Computed values

A surface O atom (bonded to Si; accepting an H bond from N, accepting an H bond from O; 0.4 Å below the adsorbate-free surface's top heavy atom) beside reacted trimethyl(pyrrolidino)silane (turned into C7H18NSi (with H from the slab, with no bond to the surface)) on amorphous SiO2 with 4.1 OH per nm² (coverage 0.69 per nm²) was studied in HSE06 ΔSCF on r2SCAN+rVV10 geometries (remark: its lab check passed, but had no case like this; one small patch, and a learned potential made the glass; the surface is metastable, as it has a lower form; other products may be lower), where its core-level O 1s binding energy (from the vacuum level of the adsorbate-free surface, calibrated to one measured line) equals 535.70 eV and its core-level O 1s binding-energy shift (relative to the substrate's own line) equals -2.47 eV. A surface O atom (bonded to Ga, and to Hf of the adsorbate; 0.8 Å above the adsorbate-free surface's top heavy atom) beside the adsorbed product of the step HfCl4 → HfCl3* + Cl* on beta-Ga$_{2}$O$_{3}$ (010) (clean surface) (at a coverage of 0.73/nm²) was studied in HSE06 ΔSCF on r2SCAN+rVV10 geometries (remark: its lab check passed, but had no case like this; the surface is metastable, as it has a lower form; the product may have lower forms), where its core-level O 1s binding energy (from the vacuum level of the adsorbate-free surface, calibrated to one measured line) equals 536.38 eV and its core-level O 1s binding-energy shift (relative to the substrate's own line) equals 0.08 eV. An O atom (bonded to Mo, and to Hf of the surface) of intact adsorbed MoO2Cl2 on a-HfO$_{2}$ functionalized with OH at 6.7 groups/nm² (at a coverage of 0.84/nm²) was studied in PBEsol ΔSCF on r2SCAN+rVV10 geometries (remark: its lab check passed, but had no case like this; one small patch, and a learned potential made the glass), where its core-level O 1s binding energy (from the vacuum level of the adsorbate-free surface, calibrated to one measured line) equals 535.59 eV and its core-level O 1s binding-energy shift (relative to the substrate's own line) equals 1.08 eV. A surface O atom (bonded to H and Al, and to Al of the adsorbate; donating 2 H bonds to O; 0.3 Å above the adsorbate-free surface's top heavy atom) beside intact adsorbed AlCl3 on hydroxylated (0001) surface of α-Al$_{2}$O$_{3}$ with a bridging OH density of 15.3 nm⁻² (at a coverage of 0.73/nm²) was studied in HSE06 ΔSCF on r2SCAN+rVV10 geometries (remark: its lab check passed, but had no case like this), where its core-level O 1s binding energy (from the vacuum level of the adsorbate-free surface, calibrated to one measured line) equals 536.71 eV and its core-level O 1s binding-energy shift (relative to the substrate's own line) equals 2.56 eV. Within r2SCAN ΔSCF on r2SCAN+rVV10 geometries, an O atom (bonded to H and C) of intact adsorbed acetic acid on clean (100)-oriented MgO surface (at a coverage of 0.71/nm²) (remark: at best metastable, as a reacted form is lower; less sure, as electrons probably drifted into a level that the hole pulls down) is found to have a core-level O 1s binding energy (from the vacuum level of the adsorbate-free surface, calibrated to one measured line) of 540.00 eV, a core-level O 1s binding-energy shift (relative to the substrate's own line) of 6.13 eV and a final-state (screening) part of the O 1s shift (relative to the substrate's own line) of 1.33 eV. Within PBEsol ΔSCF on r2SCAN+rVV10 geometries, an O atom (bonded to H and C, and to Ru of the surface) of intact adsorbed CF3COOH on clean (110)-oriented RuAl surface (at a coverage of 1.00/nm²) (remark: its lab check passed, but had no case like this) is found to have a core-level O 1s binding energy (from the Fermi level, calibrated to one measured line) of 533.46 eV. Within PBEsol ΔSCF on r2SCAN+rVV10 geometries, an O atom (in C4H13N2OZr; bonded to H and Zr, and to Zr of the surface) of the adsorbed product of the step O-Zr(NMe2)3* + H2O → O-Zr(NMe2)2(OH)* + HNMe2 (earlier: Zr(NMe2)4 binds at O-H and loses NMe2 as HNMe2) on ($\bar{1}$11)-oriented monoclinic ZrO$_{2}$ after surface hydroxylation (4.5 × 10¹⁴ OH/cm² in bridging sites) (at a coverage of 0.75/nm²) (remark: its lab check passed, but had no case like this; the product may have lower forms) is found to have a core-level O 1s binding energy (from the vacuum level of the adsorbate-free surface, calibrated to one measured line) of 536.70 eV and a core-level O 1s binding-energy shift (relative to the substrate's own line) of 1.87 eV. An O atom (bonded to H and C; donating an H bond to O) of gaseous hexafluoroacetylacetone (enol) (Hhfac) (free molecule) was studied in RPBE ΔSCF on r2SCAN+rVV10 geometries, where its core-level O 1s binding energy (from the vacuum level, calibrated to one measured line) equals 540.22 eV and its core-level O 1s binding-energy shift (relative to O bonded to 2 H in gaseous H2O) equals 0.32 eV. Within r2SCAN ΔSCF on r2SCAN+rVV10 geometries, an O atom (bonded to 3 Ru of the surface) of reacted O3 (split into O (on Ru) and O2 (on Ru)) on 0.25 ML O(hcp)/Ru(0001)-(2×2) (at a coverage of 0.99/nm²) (remark: other products may be lower) is found to have a core-level O 1s binding energy (from the Fermi level, calibrated to one measured line) of 530.00 eV. A surface O atom (bonded to Ga, and to Si of the adsorbate; 0.4 Å above the adsorbate-free surface's top heavy atom) beside the adsorbed product of the step O-H* + SiMe3(NMe2) → O-SiMe3* + HNMe2 on a-InGaZnO$_{4}$ functionalized with OH at 6.9 groups/nm² (at a coverage of 0.86/nm²) was studied in r2SCAN ΔSCF on r2SCAN+rVV10 geometries (remark: its lab check passed, but had no case like this; one small patch, and a learned potential made the glass; the surface is metastable, as it has a lower form; the product may have lower forms), where its core-level O 1s binding energy (from the vacuum level of the adsorbate-free surface, calibrated to one measured line) equals 535.51 eV, its core-level O 1s binding-energy shift (relative to the substrate's own line) equals 0.96 eV, its initial-state part of the O 1s shift (relative to the substrate's own line) equals -0.21 eV and its final-state (screening) part of the O 1s shift (relative to the substrate's own line) equals 1.17 eV. Within r2SCAN ΔSCF on r2SCAN+rVV10 geometries, an O atom (bonded to Mo, and to Al of the surface) of intact adsorbed MoO2Cl2 on clean (10$\bar{1}$0)-oriented AlN surface (at a coverage of 1.08/nm²) (remark: its lab check passed, but had no case like this; partly dissociated, with a bond stretched by over 18%; at best metastable, as a reacted form is lower; less sure, as electrons probably drifted into a level that the hole pulls down) is found to have a core-level O 1s binding energy (from the vacuum level of the adsorbate-free surface, calibrated to one measured line) of 536.23 eV. An O atom (bonded to C, and to 3 Co of the surface) of intact adsorbed MeCHO on bare Co(0001) surface (at a coverage of 1.19/nm²) was studied in r2SCAN ΔSCF on r2SCAN+rVV10 geometries, where its core-level O 1s binding energy (from the Fermi level, calibrated to one measured line) equals 531.35 eV.